* YSn$_{3}$As$_{4}$ (Pm$\bar{3}$m, cubic): hybrid DFT (HSE06) (remark: doubtful: it includes the strain energy of another functional's geometry) formation energy -0.42 eV per atom
* HfAg$_{2}$ (P4/nmm, tetragonal): DFT (r2SCAN) formation energy -0.05 eV per atom
* V2ZrS5Te (P3m1): DFT (LDA) calculated band gap 0.00 eV
* CuPS (Pnma, orthorhombic): DFT-PBEsol volume 16.9 Å³ per atom
* ScRhPdCu (Pmmm, orthorhombic): DFT (r2SCAN) volume 14.6 Å³ per atom
* Sc2O2ClI (P4mm): DFT-PBEsol (remark: without LO-TO splitting) highest zone-center phonon frequency 581 cm⁻¹
* WPt3Zn2 (P4/mmm): r2SCAN-L density of states within about 0.2 eV of the Fermi level 0.422 states/eV per atom
* Sc$_{3}$GaO (Pmmm, orthorhombic): DFT-PBEsol resistivity at 300 K 30.2 μΩ cm
* AgCd$_{2}$TlSe$_{4}$ (I$\bar{4}$2m, tetragonal): PET-OMAD-S (machine-learned potential) (remark: without LO-TO splitting) highest zone-center phonon frequency 189 cm⁻¹
* BaCuAlSi$_{2}$ (I$\bar{4}$m2, tetragonal): PET-OMat-S (machine-learned potential) lowest optical phonon at the zone centre (negative if imaginary) 47.73 cm⁻¹
* IrRu (Pm$\bar{3}$m, cubic): HSE12 (remark: doubtful) volume 15.2 Å³ per atom
* CoMn (Pm-3m): vdW-DF2 net magnetic moment 2.03 μB per atom
* Ba$_{3}$SnS$_{4}$ (Pmm2, orthorhombic), under 8 GPa: SG4 calculated smallest direct gap 1.200 eV
* RuPdNi2Si8 (P4/mmm): DFT (r2SCAN) volume 14.1 Å³ per atom
* Tl$_{3}$TeI (C2/m, monoclinic): hybrid DFT (HSE06) calculated band gap 0.85 eV
* Y$_{4}$P$_{3}$Se (I4/mmm, tetragonal): DFT-PBEsol volume 22.2 Å³ per atom
* Au3Al (Imm2): RPA@r2SCAN (remark: doubtful: it includes the strain energy of another functional's geometry) formation energy -0.20 eV per atom
* Li$_{2}$AlGaI$_{8}$ (C2, monoclinic): DFT-PBEsol (remark: doubtful: it relaxed to a cell whose proportions differ from the given one's by over 8%) volume 39.0 Å³ per atom
* CaZrP$_{2}$O$_{8}$ (C2/m, monoclinic): HSE06+BSE binding energy of the lowest direct exciton 1.024 eV, energy of the lowest bright exciton 4.649 eV, refractive index at 589 nm with excitons 1.834
* Ga2AlNAs2 (I-4m2), at 5 GPa: DFT-PBEsol lowest optical phonon at the zone centre (negative if imaginary) 60.79 cm⁻¹
* rhombohedral Ca3SiO5 (R3m), -1.2% biaxial strain in the (10-10) plane: rigid-ion Morse (force field) energy relative to the unstrained cell 2.215 meV/atom, mean in-plane stress, positive in tension -2.169 GPa
* In$_{2}$Ga$_{3}$P$_{3}$Sb$_{2}$ (R3m, rhombohedral): r2SCAN+SOC formation energy -0.27 eV per atom
* ordered CdBr$_{1.5}$Cl$_{1.5}$ (C2, monoclinic), under 0.5 GPa: DFT-PBEsol static dielectric constant 7.0
* Cu$_{3}$AsS$_{4}$ (I$\bar{4}$2m, tetragonal), +3% axial strain in the [100] direction: DFT (r2SCAN) density of states within about 0.2 eV of the Fermi level 0.085 states/eV per atom, energy relative to the unstrained cell 3.143 meV/atom, uniaxial stress, positive in tension 1.856 GPa
* LiZrPtIn (F$\bar{4}$3m, cubic): vdW-DF3-opt2 mean electron effective mass 1.36 electron masses
* Si$_{4}$C$_{3}$Ge (I$\bar{4}$2m, tetragonal), +0.8% axial strain in the [001] direction: hybrid DFT (HSE06) calculated band gap 0.82 eV
* MoPt2-type WPt$_{2}$, -0.75% axial strain in the [100] direction: hybrid DFT (HSE06) volume 15.0 Å³ per atom
* KLiZnTe2 (P3m1): DFT-PBEsol volume 28.5 Å³ per atom
* Ca2AgGa (Fm-3m): SevenNet-0 (machine-learned potential) formation energy -0.40 eV per atom
* Ta2WSi2 (P4/mbm): DFT-PBEsol volume 15.0 Å³ per atom
* TiCuAl4 (I4/mmm): PBEsol+DMFT largest lasting moment of a d shell in the paramagnet 0.377 μB, largest instantaneous moment of a d shell 1.701 μB, mass enhancement of the quasiparticles 1.179
* CuAgIn$_{2}$Se$_{2}$Te$_{2}$ (P1, triclinic): PET-OMat-S (machine-learned potential) lowest optical phonon at the zone centre (negative if imaginary) 38.66 cm⁻¹